Calculated properties

tetragonal Ti5Te4 in I4/m, #87, (001) slab, 3.7 Å film by DFT-PBE (remark: doubtful: the gap is so narrow that the bands may be crossed or inverted) -> calculated smallest direct gap 0.193 eV